GGA-PBEsol run on GeHfO₃ (R3m) finished: C13 = 83.00 GPa, C33 = 124.8 GPa, C44 = 40.92 GPa, Poisson's ratio (Voigt–Reuss–Hill average) = 0.335, polycrystalline longitudinal elastic wave velocity vl = 5.119 km s⁻¹, shear sound speed (polycrystalline) = 2.548 km s⁻¹
rVV10 run on Sn₃S₄Se₂ (R3) finished: C13 = 17.98 GPa, C33 = 32.55 GPa, C44 = 9.62 GPa, Poisson's ratio (Voigt–Reuss–Hill average) = 0.272
GGA-PBEsol run on Rh₄CoAl₅ (P4/mmm) finished: C13 = 139.4 GPa, C33 = 349.0 GPa, C44 = 124.4 GPa, maximum spin magnetic moment on a single atom = 0.331 μ_B, Poisson's ratio (Voigt–Reuss–Hill average) = 0.268, polycrystalline longitudinal elastic wave velocity vl = 6.769 km s⁻¹
GGA-PBEsol run on Ru2Ir2Co (R3m) finished: C13 = 150.6 GPa, C33 = 652.1 GPa, C44 = 183.2 GPa, maximum spin magnetic moment on a single atom = 1.408 μ_B, Poisson's ratio (Voigt–Reuss–Hill average) = 0.237, polycrystalline longitudinal elastic wave velocity vl = 6.114 km s⁻¹